First-principles data

Compound	Case	Functional	Surface formation energy [J m⁻²]
(110) thortveitite-type In2Si2O7 surface	film 10.5 angstroms in thickness	SevenNet-l3i5+D3(BJ) (machine-learned potential)	1.03